Simulation summary

1. ordered Hf$_{0.5}$Ti$_{0.5}$Se$_{2}$, two-dimensional structure: PET-OMat-S (machine-learned potential) mean in-plane Young's modulus of the sheet 59.86 N/m
2. Cu2 Ir1 Ni1 [#25]: MACE-MPA-0 (machine-learned potential) formation energy 0.08 eV per atom